{"compound": "Mg2Ni2Al intermetallic", "space_group": "C2/c, monoclinic", "method": "r²SCAN", "absorption of a small sphere in water (400 to 700 nm) [μm²/μm³]": 17, "absorption of a small sphere in water (700 to 1350 nm) [μm²/μm³]": 4.5}